DFT results

With MACE-MPA-0 (machine-learned potential), we obtain for V3Te2Se4 (Cm, no. 8) (remark: doubtful: it includes the strain energy of another functional's geometry) a mixing energy relative to VTe2 and VSe2 in the C2/m structure of -8.424 meV/atom.